Calculated properties

Cu(100) (clean surface), ordered monolayer of the phosphonic acid C6H7O3P (R-PO(OH)2 → RPO3* + H2, R = phenyl), areal density 3.94 nm⁻², 2-molecule supercell | optB88-vdW on rev-vdW-DF2 geometries (remark: not checked against measurements; noisy by about 0.05 eV) | work function of the bare surface: 4.83 eV